Simulation summary

Q: What does LDA give for P-site C (8-fold site) in Sr3Cd2P4 [C2/m] (1 out of 16) (remark: doubtful: the moment doesn't fit the electron count, so bands are partly filled on this k-mesh)?
A: The net spin moment of the cell is 0.564 μB and the largest spin moment on one atom is 0.187 μB.

Q: What does r²SCAN give for K8BC7 [P2] (well-separated dopants)?
A: The net spin moment of the cell is 2 μB, the largest spin moment on one atom is 0.175 μB and the interaction energy of the pair (negative for attraction) is 0.009 eV.